We ran DD-r²SCAN on a phosphorus–oxygen defect pair (P$_{\mathrm{Si}}$–O$_{\mathrm{i}}$) in 4H-silicon carbide (in its lowest form at each charge) (remark: not checked against measurements) and found that its relaxation volume in charge state +1 with the Fermi level at the valence band maximum is 7.1 Å^3, its Ω$_{rel}$ for q = +1 with E$_F$ at the conduction-band minimum is 7.6 Å^3, its slope of defect formation energy vs. (001) biaxial tensile strain, charge state +1, Fermi level at VBM is -22 meV/%, its dE_f/dε for uniaxial stress ∥ [100] (ε > 0 in tension, q = +1, E$_F$ = E$_{VBM}$, min. over orientations) is -32 meV/% and its maximum strain derivative of the defect formation energy over orientations, uniaxial tension along [100], charge state +1, Fermi level at the VBM is 24 meV/%.

We ran r²SCAN on the hydrogen interstitial in monoclinic ordered Hf$_{0.5}$Zr$_{0.5}$O$_2$ (Pc) (an ordered alloy, in its lowest form at each charge) (remark: not checked against measurements) and found that its relaxation volume in charge state -1 with the Fermi level at the valence band maximum is 3.1 Å^3, its Ω$_{rel}$ for q = -1 with E$_F$ at the conduction-band minimum is 1.0 Å^3, its slope of defect formation energy vs. (001) biaxial tensile strain, charge state -1, Fermi level at VBM is -18 meV/% and its strain sensitivity of the charged-state formation energy at the VBM, q = -1, uniaxial tensile stress along [100], signed per unit tensile strain is 45 meV/%.

When Pt on Si's site in alpha-quartz SiO2 (P3221) (in its lowest form at each charge) is calculated with DD-r²SCAN (remark: not checked against measurements), the V$_{rel}$ (q = 0) is 26.7 Å^3.

When an oxygen-site vacancy in cuprite (copper(I) oxide) (in its lowest form at each charge) is calculated with r²SCAN (remark: not checked against measurements), the V$_{rel}$ (q = 0) is -19.5 Å^3, the formation energy sensitivity to equibiaxial tensile strain in the (001) plane for the defect with charge 0, ∂E$_{form}$/∂ε is 39 meV/% and the strain derivative of the defect formation energy under uniaxial tension along [110], charge state 0 is 8 meV/%.

When B on Si's site next to Te on Si's site in diamond cubic Si (Fd-3m) (in its lowest form at each charge) is calculated with r²SCAN, the relaxation volume in charge state +1 with the Fermi level at the valence band maximum is -3.2 Å^3, the Ω$_{rel}$ for q = +1 with E$_F$ at the conduction-band minimum is -6.0 Å^3, the slope of defect formation energy vs. (001) biaxial tensile strain, charge state +1, Fermi level at VBM is 24 meV/%, the dE_f/dε for uniaxial stress ∥ [110] (ε > 0 in tension, q = +1, E$_F$ = E$_{VBM}$, min. over orientations) is 4 meV/% and the maximum strain derivative of the defect formation energy over orientations, uniaxial tension along [110], charge state +1, Fermi level at the VBM is 19 meV/%.

When interstitial bromine diffusion in cubic NiAl (nickel monoaluminide) (Pm-3m) (at the highest saddle for diffusion in three dimensions, Br next to 2 Ni and 3 Al, host Al displaced off the lattice sites) is calculated with r²SCAN (remark: rough, from a coarse k-mesh), the Ω$_{rel}$ is 32.6 Å^3.

We ran PBEsol on the lanthanum interstitial in bixbyite indium(III) oxide (Ia-3) (in the lowest form on its migration path) (remark: not checked against measurements) and found that its relaxation volume in charge state +3 with the Fermi level at the valence band maximum is 22.3 Å^3 and its Ω$_{rel}$ for q = +3 with E$_F$ at the conduction-band minimum is 38.2 Å^3.

We ran r²SCAN on gallium at the titanium position in B1 titanium carbide (remark: not checked against measurements) and found that its Ω$_{rel}$ is 1.3 Å^3, its biaxial strain coefficient of the formation energy, (001) plane, tensile strain positive is -33 meV/% and its slope of defect formation energy vs. axial tensile strain, uniaxial stress in the [100] direction is -13 meV/%.